{"compound": "3R-WS₂", "system": "[112̄0], [11̄00] shear strain component = +2.4%", "method": "HSEsol", "calculated energy gap [eV]": 1.6, "measured": "unstrained WS2 (3R, R3m): optical gap = 2.07 eV"}